{"compound": "TaNi9Sb2", "space_group": "P4/mmm", "method": "r2SCAN meta-GGA", "states at the Fermi level [per eV per atom]": 0.46}
{"compound": "BaAg4Sb3", "space_group": "P4/mmm", "method": "r2SCAN+rVV10", "states at the Fermi level [per eV per atom]": 0.30}
{"compound": "La2Te5", "space_group": "Cmcm", "method": "r2SCAN+rVV10", "states at the Fermi level [per eV per atom]": 0.18}
{"compound": "Hf2Zn2Al", "space_group": "P4/mbm", "method": "r2SCAN meta-GGA", "states at the Fermi level [per eV per atom]": 0.46}
{"compound": "Y2HfN3", "space_group": "P-3m1", "method": "r2SCAN meta-GGA", "states at the Fermi level [per eV per atom]": 0.18}
{"compound": "CaZn2Ga6", "space_group": "P4/mmm", "method": "r2SCAN meta-GGA", "states at the Fermi level [per eV per atom]": 0.42}
{"compound": "Sc3Fe", "space_group": "Cmcm", "method": "r2SCAN meta-GGA", "states at the Fermi level [per eV per atom]": 0.74}
{"compound": "Y2BiAs", "space_group": "P63/mmc", "method": "r2SCAN+rVV10", "states at the Fermi level [per eV per atom]": 0.17}
{"compound": "Sr8Bi2Sb3", "space_group": "Cmmm", "method": "r2SCAN+rVV10", "states at the Fermi level [per eV per atom]": 0.23}
{"compound": "Pd5Si", "space_group": "Cm", "method": "r2SCAN meta-GGA", "states at the Fermi level [per eV per atom]": 0.51}
{"compound": "In12Ga6Bi", "space_group": "P-1", "method": "r2SCAN meta-GGA", "states at the Fermi level [per eV per atom]": 0.40}
{"compound": "Ca4Ni3Bi8", "space_group": "P-4m2", "method": "r2SCAN+rVV10", "states at the Fermi level [per eV per atom]": 0.60}
{"compound": "ScNi3Ge2", "space_group": "P6/mmm", "method": "r2SCAN meta-GGA", "states at the Fermi level [per eV per atom]": 0.57}
{"compound": "Ti8Ni3Pd", "space_group": "P4/mmm", "method": "r2SCAN meta-GGA", "states at the Fermi level [per eV per atom]": 0.66}
{"compound": "Sr2AgAu6Zn", "space_group": "C2/m", "method": "r2SCAN meta-GGA", "states at the Fermi level [per eV per atom]": 0.35}
{"compound": "NbMn2Pd9", "space_group": "P4/mmm", "method": "r2SCAN meta-GGA", "states at the Fermi level [per eV per atom]": 0.55}